{"compound": "amorphous InGaZnO₄", "system": "In atom (bonded to 6 O at 2.04 to 2.45 Å), quenched, defect-free, sample ID 4", "method": "r2SCAN with semicore states", "remark": "such values missed their lab check, which had only other elements; a learned potential made the glass", "¹¹⁵In quadrupolar coupling constant C_Q [MHz]": 86}